Formula  Symmetry  System  Theory  Remark  Result
Au2YMg2  I4/mmm  copper-on-gold substitution, substitution level 1/10  MS0  -  density of states within about 0.4 eV of the Fermi level 0.507 states/eV per atom
Al6Cu2Mo  P-3m1  iron-on-molybdenum substitution, substitution level 1/4  PBEsol+SOC  -  density of states within about 0.4 eV of the Fermi level 0.444 states/eV per atom; net spin moment of the cell 2.619 μB; largest spin moment on one atom 2.020 μB; largest orbital moment on one atom, in size 0.045 μB
aluminium  I4/mmm  -  r²SCAN  -  density of states within about 0.4 eV of the Fermi level 0.363 states/eV per atom
YPd2Al3  P6/mmm  -  vdW-DF3-opt2  -  density of states within about 0.4 eV of the Fermi level 0.423 states/eV per atom
Zn5AgPt4  P4/mmm  -  r²SCAN+SOC  -  density of states within about 0.4 eV of the Fermi level 0.234 states/eV per atom
Al3CuLiNiZr3  P-62c  -  vdW-DF-cx  -  density of states within about 0.4 eV of the Fermi level 0.623 states/eV per atom
CrMo3Ta2C6  P3m1  -  r²SCAN-L  -  density of states within about 0.4 eV of the Fermi level 0.456 states/eV per atom
PtTe  R-3m  ruthenium-on-platinum substitution, substitution level 1/14  r²SCAN+rVV10  -  density of states within about 0.4 eV of the Fermi level 0.478 states/eV per atom
A15 AuTa3  Pm-3n  ruthenium-on-gold substitution, substitution level 1/8  optB88-vdW  -  density of states within about 0.4 eV of the Fermi level 1.033 states/eV per atom
CuCdSi2P4  I-4  -  MS1  -  density of states within about 0.4 eV of the Fermi level 0.453 states/eV per atom
SnPt4Sc5  P4/mmm  titanium-on-scandium substitution (site 3 of 3), substitution level 1/20  r²SCAN  -  density of states within about 0.4 eV of the Fermi level 0.655 states/eV per atom
La4GeAsS2  P2/m  neutral sulfur vacancy defect (site 2 of 2), supercell size: 32 atoms  HISS  -  density of states within about 0.4 eV of the Fermi level 0.289 states/eV per atom
AuPd2Te6  P-31m  neutral hydrogen interstitial, supercell size: 27 atoms  HSE06  doubtful: the cells may differ in a second way, such as a distortion that only some of them made, so their differences needn't come from the stated change  density of states within about 0.4 eV of the Fermi level 0.413 states/eV per atom
Zr6RhAl2  P-62m  -  vdW-DF  -  density of states within about 0.4 eV of the Fermi level 1.042 states/eV per atom
W2V  I4/mmm  manganese-on-vanadium substitution, substitution level 1/9  r²SCAN+rVV10  -  density of states within about 0.4 eV of the Fermi level 0.423 states/eV per atom
AlHf2  P63/mmc  -  HSE06  -  density of states within about 0.4 eV of the Fermi level 0.654 states/eV per atom; shear modulus (Hill average) 67.60 GPa; Young's modulus (Hill average) 170.2 GPa; elastic constant C11 208.9 GPa; elastic constant C12 106.3 GPa; elastic constant C13 51.11 GPa
Ru3VTe6  R-3  -  BEEF-vdW  -  density of states within about 0.4 eV of the Fermi level 0.577 states/eV per atom
B20 NiSi  P213  -  r²SCAN  -  density of states within about 0.4 eV of the Fermi level 0.329 states/eV per atom
Ir2Rh  Immm  Pd substituting for Rh, 1 in 9  r²SCAN+rVV10  -  density of states within about 0.4 eV of the Fermi level 1.021 states/eV per atom
In7Y  Fm-3m  magnesium-on-indium substitution (next to 12 In), substitution level 1/28  HSE06  -  density of states within about 0.4 eV of the Fermi level 0.420 states/eV per atom
V3Zr3C  Fd-3m  -  r²SCAN  -  density of states within about 0.4 eV of the Fermi level 1.271 states/eV per atom
Pd4NbTa  Cmmm  -  LDA  -  density of states within about 0.4 eV of the Fermi level 0.633 states/eV per atom
ZnPt9Hf2  P4/mmm  gold-on-platinum substitution (site 2 of 4), substitution level 1/18  HSE06  -  density of states within about 0.4 eV of the Fermi level 0.343 states/eV per atom
ZrHfCS  P-6m2  neutral interstitial carbon, supercell size: 32 atoms  HSE06  -  density of states within about 0.4 eV of the Fermi level 0.209 states/eV per atom
D022 NbPd3  I4/mmm  -  AM05  -  density of states within about 0.4 eV of the Fermi level 0.495 states/eV per atom
Zr2S3  C2/m  neutral Zr vacancy (site 3 of 3), 30-atom cell  r²SCAN+D3(BJ)-ATM  -  density of states within about 0.4 eV of the Fermi level 0.332 states/eV per atom
Al19MgMo4  P1  short dopant–dopant distance  r²SCAN+SOC  -  density of states within about 0.4 eV of the Fermi level 0.213 states/eV per atom
Ni2Co3Ru3  Pmm2  -  PBEsol  -  density of states within about 0.4 eV of the Fermi level 1.270 states/eV per atom; spin polarisation near the Fermi level -10.39 %; largest spin moment on one atom 1.456 μB
B2 NiAl  Pm-3m  Hf substituting for Al, 3.12% Hf  HSE06  -  density of states within about 0.4 eV of the Fermi level 0.291 states/eV per atom
Mo2WTiSi8  P4/mmm  iron-on-molybdenum substitution, substitution level 1/8  r²SCAN+rVV10  -  density of states within about 0.4 eV of the Fermi level 0.221 states/eV per atom
Cu4PtMg  F-43m  -  HSE06  -  density of states within about 0.4 eV of the Fermi level 0.272 states/eV per atom
ZnFe8  I4/mmm  neutral boron interstitial, supercell size: 27 atoms  HISS  -  density of states within about 0.4 eV of the Fermi level 0.275 states/eV per atom; spin polarisation near the Fermi level -31.78 %; largest spin moment on one atom 3.030 μB